Computed values

According to r2SCAN with spin–orbit coupling, Sn3MnBa4O12 in #229 has an orbital moments (spins along a, Mn) of -0.021 μB.
At the r2SCAN+U level, PdMnAg2Cl6 in #146 shows a hole mass (in the ab plane) of 2.5 m_e and a hole mass (along c) of 10 m_e.
According to r²SCAN, Al9Ir3Ba2 in #15 has a states at Fermi level with spin-orbit coupling of 0.35 per eV per atom.
According to r2SCAN+rVV10, AuPtBa2As2 in #187 has a mean Bader charge (Ba) of 1.35 e, a mean Bader charge (Pt) of -0.86 e, a mean Bader charge (Au) of -0.62 e and a mean Bader charge (As) of -0.61 e.